B solute at the Σ19 (116)/[1-10] symmetrical tilt grain boundary of bcc Mo, one solute atom per 0.61 nm² by r²SCAN (remark: this method missed its lab check) → E_seg at the most stable segregation site, relative to an interstitial site in bulk Mo (negative if bound) -3.41 eV